{"compound": "tetragonal rutile SnO2", "method": "DFT-r2SCAN", "remark": "doubtful: two programs disagree under PBEsol", "total (electronic + ionic) dielectric constant": 11.1, "measured": "static permittivity 14 (cassiterite, natural mineral grains)"}
{"compound": "tetragonal BeZn2CdSe4", "space_group": "No. 111", "system": "lattice parameters set to BeZn2CdS4 values", "method": "DFT-r2SCAN", "total (electronic + ionic) dielectric constant": 8.2}
{"compound": "monoclinic ordered Mg0.75Hg0.25O", "space_group": "No. 12", "method": "DFT-PBEsol", "remark": "doubtful", "total (electronic + ionic) dielectric constant": 19.3}
{"compound": "MgIn2SeS3", "space_group": "P1", "system": "+1.2% uniaxial strain along [100]", "method": "DFT-r2SCAN", "total (electronic + ionic) dielectric constant": 8.2}
{"compound": "tetragonal BeMgCd2Se4", "space_group": "No. 111", "method": "DFT-PBEsol", "total (electronic + ionic) dielectric constant": 9.5}
{"compound": "gurimite (Ba3V2O8)", "system": "(0001)-plane biaxial strain: -1%", "method": "DFT-r2SCAN", "total (electronic + ionic) dielectric constant": 17.5, "measured": "unstrained Ba3V2O8 (R-3m): static permittivity 11 (ceramic, at microwave frequency)"}
{"compound": "trigonal LiLuTe2", "space_group": "No. 164", "method": "DFT-r2SCAN", "total (electronic + ionic) dielectric constant": 18.1}
{"compound": "orthorhombic AgAlO2", "space_group": "No. 33", "system": "under uniaxial strain of +4.5% in the [001] direction", "method": "DFT-PBEsol", "remark": "doubtful", "total (electronic + ionic) dielectric constant": 10.5}